At the DFT (PBEsol) level, KScBi2O6 (R3) (remark: doubtful) shows a static dielectric constant κ of 23.4.